We ran GGA-PBEsol on a substitutional Mo dopant in Si (neutral, 2 unpaired electrons) (remark: from a small supercell, whose images affect the defect strongly) and found that its nearest-neighbor Mo–Si distance (4 Si atoms) is 2.42 Å and its k_stretch(Mo–Si) for the 4 nearest Si atoms is 9.3 eV/Å².
When a (001)-oriented ferroelectric PbTiO₃ film (P4mm) sandwiched between short-circuited TiN(001) electrodes (17 cation planes thick, ending in PbO, rock-salt TiN strained to fit the film, abrupt single-domain model) is calculated with TASK on r²SCAN+rVV10 geometries (remark: not checked against measurements; the electrode is strained by up to 8.1%; carriers spilled into the film in r2SCAN+rVV10, so barriers and fields reflect a pinned band edge, not the interface), the electric field in the film perpendicular to the interfaces (positive in the polarisation direction) is 0.2 MV/cm.
When the reaction benzotriazole → C6H4N3* + H* (by C-H scission) on bare Cu(111) (0.88 nm² cell, gas at 10 Pa) is calculated with transition-state theory on rev-vdW-DF2//r²SCAN+rVV10 (remark: this method missed its lab check on sticking probabilities; with estimated vibrations), the log10[k(250 °C)/s⁻¹] for the adsorbed precursor state reacting is 3.6.
We ran HSE on interstitial Si in rutile GeO2 (space group P42/mnm) (in the lowest form on its migration path) (remark: not checked against measurements) and found that its relaxation volume of the defect with charge +4, electron chemical potential at the VBM is 20.9 Å3 and its relaxation volume at charge +4, Fermi level at the bottom of the conduction band is 54.7 Å3.
We ran r²SCAN with semicore states on an O atom (bonded to 2 In, 1 Ga and 1 Zn at 2.02 to 2.24 Å) in amorphous InGaZnO4 (cooled at 270 K/ps) (defect-free, quenched sample 3) (remark: such values missed their lab check; a learned potential made the glass) and found that its ¹⁷O quadrupolar coupling constant C_Q is -2.40 MHz.
We ran GGA-PBEsol on the (221)[11̄0] symmetric tilt boundary of C11b-MoSi₂ (remark: not checked against measurements) and found that its GB energy is 1.768 J/m2.
When TaNF₄* dissociation into TaF₄* and N* on the N-terminated ε-TaN(101̄1) surface is calculated with rev-vdW-DF2 (remark: this method missed its lab check; the saddle has no imaginary mode on a rigid slab; the barrier may be too low, as DFT didn't follow the whole path), the intrinsic activation energy of the surface step, from the adsorbed reactant is 1.37 eV.
When a freestanding (001)-oriented Hf₀.₅Zr₀.₅O₂ thin film 8 cation layers thick, cut from the ferroelectric orthorhombic Pca2_1 phase (polar axis c, Hf and Zr in alternate planes, 1×2 cell, with 1 × (O²⁻ added on the positive face and O²⁻ taken off on the negative face) per 53 Å² cell) is calculated with r²SCAN+rVV10 (remark: not checked against measurements), the mean cation–anion bond length in cation layer 1 (numbered from the positively polarized face) is 2.039 Å, the mean cation–anion bond length in cation layer 2 (numbered from the positively polarized face) is 2.134 Å, the mean cation–anion bond length in cation layer 3 (numbered from the positively polarized face) is 2.148 Å, the mean cation–anion bond length in cation layer 4 (numbered from the positively polarized face) is 2.140 Å, the mean cation–anion bond length in cation layer 5 (numbered from the positively polarized face) is 2.140 Å and the mean cation–anion bond length in cation layer 6 (numbered from the positively polarized face) is 2.140 Å.
We ran transition-state theory on HSE06-D3(BJ)//r²SCAN+rVV10 on the reaction MoOF4 → MoOF3* + F* at a full inhibitor layer of acetylacetone (enol) (bound by Hacac + OH* → C5H7O2* + H2O; 3.6 per nm²), less one molecule per cell, on a-Al₂O₃ slab with 7.2 surface OH per nm² (1.11 nm² cell, gas at 10 Pa) (remark: not checked against measurements; from a constrained structure, not a true saddle; in the adsorbed product the ligand only bridges to the surface; one patch of a glass that a learned potential made; the product can fall back, so it assumes a further step that takes 1 s; the slab has a lower form; the true top may be higher; with estimated vibrations) and found that its base-10 logarithm of the per-site net rate in s⁻¹ at 250 °C, assuming no competing reactions is 0.3, its base-10 logarithm of the per-site net rate in s⁻¹ at 400 °C, assuming no competing reactions is -2.9 and its base-10 logarithm of the per-site net rate in s⁻¹ at 550 °C, assuming no competing reactions is -5.0.
We ran transition-state theory on optB88-vdW//r²SCAN+rVV10 on the reaction O-H* + MoCp2H2 → O-MoH(C5H5)2* + H2 (MoCp2H2 = bis(cyclopentadienyl)dihydridomolybdenum) on amorphous SiO2 with 4.1 OH per nm² (1.45 nm² cell, gas at 10 Pa) (remark: r2SCAN+rVV10 missed its lab check on sticking probabilities; a higher saddle may lie on the way; one patch of a glass that a learned potential made; the adsorbed and transition states count from slightly different forms of the surface; the reference surface relaxed to a lower form; the slab has a lower form; the surface rearranged as it relaxed) and found that its base-10 logarithm of the per-site net rate in s⁻¹ at 150 °C, assuming no competing reactions is -1.0, its base-10 logarithm of the per-site net rate in s⁻¹ at 250 °C, assuming no competing reactions is 0.9, its base-10 logarithm of the per-site net rate in s⁻¹ at 350 °C, assuming no competing reactions is 0.8 and its base-10 logarithm of the per-site net rate in s⁻¹ at 450 °C, assuming no competing reactions is 0.7.
We ran r²SCAN+rVV10 on the band of the O-H stretch of hydrogen-bonded OH bonded to two Hf (the lower in wavenumber of 2 such; one mode per cell) at the reacting site after the step O-H* + WF6 → O-WF5* + HF on hydroxylated (1̄11)-oriented monoclinic HfO₂ surface with 2.3 × 10¹⁴ terminal and 2.3 × 10¹⁴ bridging OH per cm² (1.3 nm² cell) (remark: such values missed their lab check in r2SCAN+rVV10; the product may have lower forms; rough for a hydrogen-bonded group) and found that its Morse-corrected vibrational frequency is 3139 cm-1.
We ran r²SCAN on a Ga atom (bonded to 4 O; 2.64 Å from the defect) at an O vacancy holding two H (charge 0; as two H on metals; the missing O was bonded to 3 In and 1 Ga; nearest metals Ga at 1.9 Å, In at 2.2 Å, In at 2.3 Å, In at 2.5 Å and In at 3.4 Å) in amorphous In-Ga-O with In:Ga = 2:1 (remark: not checked against measurements; a learned potential made the glass; with the core hole its sign may differ) and found that its Ga 1s binding energy shift in the initial-state approximation, relative to the Ga mean in the pristine film is 0.17 eV and its defect-induced initial-state shift in the Ga 1s binding energy of the same atom is 0.10 eV.